The Y–Si complex (Y_Zr–Si_Zr) in monoclinic zirconia (charge 0, spin 1/2, about C1 symmetry, nucleus: Zr with 7 O at 2.05 to 2.22 Å, 2.19 Å from the atom with the most spin) was studied in PBEsol on HSE06 geometries (remark: a lower, rearranged state exists), where its spin-up minus spin-down electron count in the atom's Voronoi cell equals -0.011 electrons. Within TASK on r2SCAN geometries, MgZnO2 (Pmc2₁) with H replacing 1.56% of the O atoms, a dopant density of 6.6×10²⁰ cm⁻³ (ordered alloy, periodic array of neutral dopants, site beside 2 Mg and 2 Zn, at the undoped r2SCAN lattice, site symmetry m, no spin-orbit coupling) (remark: not checked against measurements; another form is close in energy, and other methods may prefer it) is found to have an rms electron–impurity matrix element times supercell volume at momentum transfer 0.56 Å⁻¹, 0.78 eV from the band edge of 120 eV Å³. Within RPBE on r2SCAN geometries, Re migration by the vacancy mechanism in WSi2 in I4/mmm (on W's site, paired with a vacancy of W) (remark: the same calculation in r2SCAN missed its lab check; may not be converged with the cell's size; a structure wasn't relaxed in its final electronic state; an upper bound) is found to have a diffusion activation energy at constant vacancy concentration of 6.42 eV. A Zn atom (neighbours O at 1.91, 1.93 and 1.98 Å; H at 1.80 Å; nearest metal Zn at 2.75 Å; 1.8 Å from the defect) at an O vacancy holding two H (charge +2; as one H on metal and a hydroxyl; the missing O was bonded to 4 Zn; nearest metals Zn at 1.7 Å, Zn at 2.0 Å, Zn at 2.2 Å, Zn at 2.6 Å and In at 3.1 Å) in non-crystalline In-Zn oxide of metal composition In:Zn = 1:5 was studied in HSE06 on r2SCAN geometries (remark: such values missed their lab check; a learned potential made the glass; includes a lasting rearrangement of the glass), where its ⁶⁷Zn NMR quadrupolar coupling parameter C_Q equals 22.9 MHz and its EFG tensor asymmetry equals 0.19. A C atom (in C5HF6O2; bonded to 3 F and C; one of 2 alike) of reacted hexafluoroacetylacetone (enol) (split into C5HF6O2 (on Hf) and H (on O)) on hydroxylated (001) face of monoclinic-phase HfO2 bearing 7.6 bridging OH groups per square nanometer (surface coverage 0.95 nm⁻²) was studied in PBEsol ΔSCF on r2SCAN+rVV10 geometries (remark: its lab check passed, but had no case like this; other products may be lower), where its BE(C 1s) relative to E_vac of the surface prior to adsorption (single-line experimental calibration) equals 297.08 eV. Within rev-vdW-DF2, Pt(CO)/PtSi(011) (b < a < c setting, Si-terminated) with 12.7 Pt/nm² preadsorbed (supercell area of 1.58 nm²) (remark: the surface itself rearranges; the layer rearranges into a lower form than its reference; the layer is metastable) is found to have a q_ads (Bader) of -0.15 e, a change in surface work function after adsorption of 0.11 eV and a top harmonic vibrational frequency of the adsorbed species of 2027 1/cm. Mn_5 on clean NiAl(110) (lowest total energy among the structures sampled, no cluster-surface reaction) was studied in r2SCAN+rVV10 (remark: this method missed its lab check), where its per-atom dissociation energy of the supported cluster into isolated adatoms equals 0.15 eV, its single-atom removal energy, referenced to an isolated adatom on the surface equals 0.43 eV, its binding energy per atom relative to free atoms (positive = bound) equals 3.06 eV and its dissociation energy into adsorbed 3-atom and 2-atom clusters equals 0.53 eV. a supported Nb cluster (4 atoms) on clean TiO2(110) in the rutile structure (lowest total energy among the structures sampled, no cluster-surface reaction) was studied in rev-vdW-DF2 (remark: the same calculation in r2SCAN+rVV10 missed its lab check; rests on an intact structure that is metastable against reacting with the surface; the program warned about an electronic state; a cluster changed between flat and heaped in this method; depends on the slab's thickness), where its binding energy per atom relative to free atoms (positive = bound) equals 6.12 eV.